| formula | space group | case | method | remark | defect formation energy [eV] |
|---|---|---|---|---|---|
| Ga$_2$AlAs$_2$Sb | No. 156 | neutral antisite Al on the As sublattice (next to 4 Ga), vs. pure elements, 24 atoms/cell | PBEsol+D3(BJ) | doubtful: it includes the strain energy of another functional's geometry | 1.99 |
| Al$_3$PAs$_2$ | No. 44 | neutral Al-site vacancy (next to 3 As and 1 P), vs. pure elements, 54 atoms/cell | SevenNet-l3i5+D3(BJ) (machine-learned potential) | - | 2.41 |
| InGaAlAs3 | Pm | neutral Al-on-Ga antisite (site 1 of 2), 24-atom cell, from the pure elements | WC | doubtful: it includes the strain energy of another functional's geometry | -0.31 |
| KCdSb | P4/nmm | neutral Cd vacancy, 24-atom cell, from the pure elements | DFT-r2SCAN | - | 1.38 |
| HfTiCO | No. 160 | neutral Hf-site vacancy, vs. pure elements, 28 atoms/cell | DFT-PBEsol | - | 2.94 |
| Sn$_3$Se$_2$Te | No. 71 | neutral antisite Se on the Te sublattice, vs. pure elements, 30 atoms/cell | DFT-PBE | - | -0.36 |
| lautite (CuAsS) | No. 62 | neutral antisite S on the Cu sublattice, vs. pure elements, 24 atoms/cell | DFT (LDA) | doubtful: it includes the strain energy of another functional's geometry | 1.73 |
| L10 PtFe | No. 123 | neutral Pt-site vacancy, Pt-rich limit, 32-atom supercell | DFT-PBEsol | not the ground state | 2.50 |
| PtBi2 | P31m | neutral Bi vacancy (site 2 of 3), 27-atom cell, Pt-rich | DFT-r2SCAN | - | 1.14 |
| NbW$_2$MoS$_8$ | No. 156 | neutral antisite Mo on the W sublattice (site 1 of 2), vs. pure elements, 36 atoms/cell | PET-OMat-S (machine-learned potential) | doubtful: it includes the strain energy of another functional's geometry | -0.20 |
| Li$_2$Sb$_2$Se$_3$S | No. 1 | neutral N interstitial, vs. pure elements, 32 atoms/cell | MACE-MPA-0+D3(BJ) (machine-learned potential) | - | 1.67 |
| AgZn2InSe4 | P1 | neutral Zn vacancy (site 1 of 2), 32-atom cell, from the pure elements | PET-OMat-S (machine-learned potential) | - | 2.19 |
| Ga6Te3SeS2 | - | neutral Ga vacancy (next to 1 Ga and 3 Te) in a sheet, 36-atom cell, from the pure elements | PW91 | doubtful: it includes the strain energy of another functional's geometry | 1.13 |
| NaMgBO$_3$ | No. 15 | neutral B-site vacancy, vs. pure elements, 36 atoms/cell | DFT-PBEsol | - | 10.24 |
| TiVGe$_4$ | No. 22 | neutral Ti-site vacancy, vs. pure elements, 36 atoms/cell | DFT-r2SCAN | - | 2.64 |
| InAl$_3$AsPSb$_2$ | No. 25 | neutral antisite In on the P sublattice, vs. pure elements, 32 atoms/cell | DFT-PBE | - | 2.30 |
| Li$_4$AgCuBi$_2$ | No. 160 | neutral antisite Li on the Ag sublattice, vs. pure elements, 32 atoms/cell | DFT-r2SCAN | - | -0.88 |
| InGaAsSb | No. 160 | neutral antisite Sb on the Ga sublattice, vs. pure elements, 52 atoms/cell | DFT (LDA) | - | 1.12 |
| MgZnF$_4$ | No. 65 | neutral antisite Mg on the Zn sublattice, vs. pure elements, 24 atoms/cell | DFT-r2SCAN | doubtful: it includes the strain energy of another functional's geometry | -3.92 |
| Cu$_2$In$_2$S$_3$Se | No. 5 | neutral S-site vacancy (site 1 of 2), vs. pure elements, 32 atoms/cell | DFT-PBEsol | - | 2.02 |
| CoNiSi$_2$ | No. 26 | neutral Si-site vacancy (next to 2 Co, 4 Ni and 2 Si), vs. pure elements, 32 atoms/cell | DFT-r2SCAN | doubtful: it includes the strain energy of another functional's geometry | 2.97 |
| Ag$_3$In | No. 164 | neutral Ag-site vacancy (next to 12 Ag), Ag-rich limit, 36-atom supercell | DFT-r2SCAN | - | 1.00 |
| In$_2$GaAlSb$_4$ | No. 115 | neutral antisite Ga on the Sb sublattice (next to 2 Ga and 2 In), vs. pure elements, 32 atoms/cell | WC | doubtful: it includes the strain energy of another functional's geometry | 1.08 |
| K$_2$PdC$_2$ | No. 164 | neutral K self-interstitial, vs. pure elements, 30 atoms/cell | DFT-PBEsol | doubtful: it includes the strain energy of another functional's geometry | 0.42 |